DFT results

(110) AgCaGa<sub>4</sub> surface [C2/m, monoclinic], thickness t = 5.1 Å | DFT-r2SCAN | work function 3.67 eV
AsGa<sub>8</sub>P<sub>7</sub> [Cm, monoclinic], neutral V<sub>Ga</sub> defect (site 3 of 8), 32 atoms per supercell, pure elements as reference | SevenNet-0 (machine-learned potential) | energy of formation 2.91 eV
BaNb<sub>5</sub>O<sub>8</sub> [P4/m, tetragonal], neutral V<sub>Nb</sub> defect (4-fold site), supercell size: 28 atoms | PBEsol+DMFT | long-time d-shell moment in the paramagnet (maximum over sites) 0.065 μB | max. d-shell μ<sub>inst</sub> 1.547 μB
AgAl<sub>8</sub>Ni<sub>6</sub>Pt [Cmmm, orthorhombic], neutral Ag<sub>Ni</sub> defect (site 3 of 3), 32 atoms per supercell, pure elements as reference | DFT-HSE06 (remark: doubtful: it includes the strain energy of another functional's geometry) | energy of formation 1.72 eV
Ba3LaSr4Zn2 [Amm2] | DFT-r2SCAN | volume 46.2 Å³/atom
PdNiF2 [R-3m] | DFT-HSE06 | calculated energy band gap 0.00 eV
YBiV2O8 [I-4m2] | PET-OMat-S+D3(BJ) (machine-learned potential) | volume 14.0 Å³/atom
(0001) SnTe<sub>2</sub> surface [P-3m1, trigonal], thickness t = 11.3 Å | rev-vdW-DF2 | surface energy γ 0.27 J m⁻²